DFT results

With HSEsol, we obtain for the Be_{Si}-Ga_{Si} associate in 4H-SiC (minimum-energy configuration at every charge state) (remark: the spin is unsure; the pair may not be bound; not checked against measurements) a transition level above valence band (-1/-2) of 1.00 eV, a pressure coefficient of the transition level's height above the valence band (-1/-2) of 4 meV/GPa and a pressure coefficient of the transition level's depth below the conduction band (-1/-2) of -1 meV/GPa.
Calculations on the S_{O}-V_{Ga} associate in beta-Ga2O3 (space group C2/m, monoclinic) (4 O around the Ga site (mean 1.84 Å) and 3 Ga around the O site (mean 1.91 Å), M = 1 μ_B for charge -2, 0 μ_B for charge -3) with HSE06 (remark: one charge is never the lowest (negative U)) yield a transition level above valence band (-2/-3) of 2.95 eV and a transition level below conduction band (-2/-3) of 1.25 eV.
With DD-RSH-CAM, we obtain for Ta_{Mg} in Mg1 Se8 Zn7 (space group F-43m, cubic) (ordered phase of the alloy) (remark: spin-orbit coupling matters here, and is left out; less sure for a partly filled d or f shell) a transition level above valence band (+3/+2) of 0.67 eV, a transition level below conduction band (+3/+2) of 2.53 eV, a transition level above valence band (+2/+1) of 1.20 eV, a transition level below conduction band (+2/+1) of 2.00 eV, a transition level above valence band (+1/0) of 2.96 eV and a transition level below conduction band (+1/0) of 0.24 eV.
With HSE06, we obtain for the Sr_{Hf}-Li_{i} associate in monoclinic HfO2 (space group P21/c, monoclinic) (total magnetization (μB): 1 for q = +2, 0 for q = +1) (remark: the host itself traps this carrier about as well) a transition level above valence band (+2/+1) of 0.32 eV and a transition level below conduction band (+2/+1) of 5.40 eV.